{"formula": "CaCu₇O₁₂", "sg": "Im-3, no. 204", "case": "neutral interstitial carbon, 40-atom cell, μi = μi(pure element)", "xc": "SOGGA", "remark": "doubtful: it includes the strain energy of another functional's geometry", "formation energy E_f [eV]": -1.05}
{"formula": "Ti3Ta2Nb2Ru7", "sg": "Pm", "case": "neutral Ru vacancy (site 3 of 7), 28-atom cell, from the pure elements", "xc": "r2SCAN", "formation energy E_f [eV]": 2.39}
{"formula": "Zr₄IrGa", "sg": "I422, no. 97", "case": "neutral gallium vacancy, 24-atom cell, μi = μi(pure element)", "xc": "PET-OMAD-S (machine-learned potential)", "formation energy E_f [eV]": 2.18}
{"formula": "RuFeP4", "sg": "P2/m", "case": "neutral Ru vacancy, 24-atom cell, from the pure elements", "xc": "MS-B86bl", "remark": "doubtful: it includes the strain energy of another functional's geometry", "formation energy E_f [eV]": 4.23}
{"formula": "In₂GaP₂As", "sg": "Pm, no. 6", "case": "neutral phosphorus vacancy (site 4 of 4), 24-atom cell, μi = μi(pure element)", "xc": "HSE06", "remark": "doubtful: it includes the strain energy of another functional's geometry", "formation energy E_f [eV]": 2.95}
{"formula": "ordered In₀.₇₅Al₀.₂₅P₀.₇₅Sb₀.₂₅", "sg": "Cm, no. 8", "case": "neutral phosphorus-on-aluminum antisite defect, 32-atom cell, μi = μi(pure element)", "xc": "vdW-DF3-opt2", "remark": "doubtful: it includes the strain energy of another functional's geometry", "formation energy E_f [eV]": 2.22}
{"formula": "Ba₃MgFe₂O₉", "sg": "P-3m1, no. 164", "case": "neutral oxygen vacancy (next to 2 Fe), 30-atom cell, μi = μi(pure element)", "xc": "PBEsol", "formation energy E_f [eV]": 1.37}
{"formula": "LaFe2Si", "sg": "R3m", "case": "neutral Si-on-Fe antisite (site 1 of 2), 32-atom cell, from the pure elements", "xc": "r²SCAN+rVV10", "formation energy E_f [eV]": -1.22}
{"formula": "Rh₂PtIn", "sg": "P4/mmm, no. 123", "case": "neutral platinum vacancy, 32-atom cell, μi = μi(pure element)", "xc": "r²SCAN+SOC", "formation energy E_f [eV]": 1.81}
{"formula": "Ca3MgIn12", "sg": "P4/mmm", "case": "neutral Mg-on-Ca antisite (site 1 of 2), 32-atom cell, from the pure elements", "xc": "PBEsol", "formation energy E_f [eV]": 1.38}
{"formula": "FeCo₃Al₂", "sg": "P4/mmm, no. 123", "case": "neutral iron vacancy, 24-atom cell, μi = μi(pure element)", "xc": "vdW-DF2", "remark": "doubtful: it includes the strain energy of another functional's geometry", "formation energy E_f [eV]": 1.13}
{"formula": "NaNiO₆I", "sg": "P312, no. 149", "case": "neutral oxygen vacancy, 27-atom cell, μi = μi(pure element)", "xc": "LDA", "remark": "doubtful: it includes the strain energy of another functional's geometry", "formation energy E_f [eV]": 1.30}
{"formula": "Y6PtIn2", "sg": "P-62m", "case": "neutral O interstitial, 27-atom cell, from the pure elements", "xc": "PBEsol", "formation energy E_f [eV]": -5.71}
{"formula": "Y2ZnAl", "sg": "P4/mmm", "case": "neutral Y vacancy, 32-atom cell, from the pure elements", "xc": "r2SCAN", "formation energy E_f [eV]": 2.34}
{"formula": "CsUTiTe5", "sg": "Pmma", "case": "neutral H interstitial, 32-atom cell, from the pure elements", "xc": "r2SCAN", "remark": "doubtful: it includes the strain energy of another functional's geometry", "formation energy E_f [eV]": 0.50}
{"formula": "CuSn₂GaO₄", "sg": "C2/m, no. 12", "case": "neutral copper-on-tin antisite defect, 32-atom cell, μi = μi(pure element)", "xc": "r2SCAN", "formation energy E_f [eV]": 1.69}